crystal; symmetry; system; functional; remark; result
Pb4Zr3TiO12; P1; Gd on Pb's site, site 1a at 0 0 0, in the growth that favours it most; r2SCAN with HSE06 band edges; further charges may be stable; "E_form at the VBM (q = +1) -1.64 eV; E_form at the VBM (q = 0) 1.57 eV"
Th3P4-type Hf3N4; -; Ta atom occupying a Hf lattice site (Ta_Hf), μ_i fixed by the host's decomposition phases; r2SCAN with HSE06 band edges; further charges may be stable; "E_form at the VBM (q = +1) -0.44 eV; E_form at the VBM (q = 0) 1.51 eV"
SrAl2GeO6; C2/c; Ge on Al's site, in the growth that favours it most; r2SCAN with HSE06 band edges; further charges may be stable; E_form at the VBM (q = +1) -3.14 eV
orthorhombic Y4N2S3; Pnnm; Cl atom occupying a S lattice site (Cl_S), Wyckoff position 4g (0.3, 0.8, 0), chemical potential limit giving the lowest defect formation energy; r2SCAN with HSE06 band edges; further charges may be stable; E_form at the VBM (q = 0) 0.45 eV
V3Ba5O12F apatite; -; Pm atom occupying a Ba lattice site (Pm_Ba), 4f site at (1/3, 2/3, 0.0), at the chemical potential limit minimizing the defect formation energy; r2SCAN with HSE06 band edges; further charges may be stable; "E_form at the VBM (q = +1) -3.51 eV; E_form at the VBM (q = 0) 1.35 eV"
orthorhombic TaLiO3; Pnma; Ta vacancy defect (Vac_Ta), in the growth limit that most favours this defect; r2SCAN with HSE06 band edges; -; "E_form at the VBM (q = -4) 13.28 eV; E_form at the VBM (q = -5) 15.05 eV"
tetragonal double perovskite GaSr2SbO6; -; Mg atom occupying a Ga lattice site (Mg_Ga), in the growth limit that most favours this defect; r2SCAN with HSE06 band edges; -; E_form at the VBM (q = 0) 1.04 eV
ZnSnAsP; I212121; Mn on Sn's site, in the growth that favours it most; r2SCAN with HSE06 band edges; further charges may be stable; E_form at the VBM (q = 0) 1.52 eV